{"compound": "SrTiO3 (110) [Pm-3m] deposited on BP (110) [F-43m]", "method": "r2SCAN+rVV10", "work of separation [J/m^2]": 1.49, "shortest distance across the interface [Å]": 1.44, "interface dipole [eV]": -1.73}
{"compound": "I41/amd TbPO4(100) on Fd-3m Si(111)", "method": "r2SCAN+rVV10", "shortest distance across the interface [Å]": 1.82}